Within PBEsol, HfSnSe4 (Cmmm) is found to have a V/N of 27.2 Å³/atom.